Calculated properties

| Formula | Symmetry | Case | Functional | Remark | Quadrupole interaction constant eQV_zz/h for zirconium-91 [MHz] |
|---|---|---|---|---|---|
| monoclinic ZrO<sub>2</sub> | P2<sub>1</sub>/c | pair made of H in an interstitial position and a Cl dopant on an O site (H<sub>i</sub>–Cl<sub>O</sub>), charge -1, spin 1/2, on the O site with 3 Zr at a mean 2.09 Å, about C1 symmetry, nucleus: Zr with 7 O at 2.05 to 2.28 Å, 3.17 Å from the atom with the most spin | DD-PBE0 on HSE06 geometries | not checked against measurements | -8.99 |
| ordered Hf<sub>0.5</sub>Zr<sub>0.5</sub>O<sub>2</sub> | Pc | W dopant on a Hf site (W<sub>Hf</sub>), polar orthorhombic phase, Hf and Zr in alternate (001) planes, charge -1, spin 3/2, about C1 symmetry, nucleus: Zr with 7 O at 2.05 to 2.29 Å, 3.42 Å from the atom with the most spin | r2SCAN on HSE06 geometries | not checked against measurements | 17.4 |
| w-AlN | - | pair made of a Zr dopant on an Al site and a Ti dopant on an Al site (Zr<sub>Al</sub>–Ti<sub>Al</sub>), charge 0, spin 1, about Cs symmetry, nucleus: Zr with 5 N at 2.03 to 2.70 Å, part of the defect, 2.81 Å from the atom with the most spin | PBEsol on HSE06 geometries | not checked against measurements; the ground state is unsure; the sign means little, as η is near 1 | 33.5 |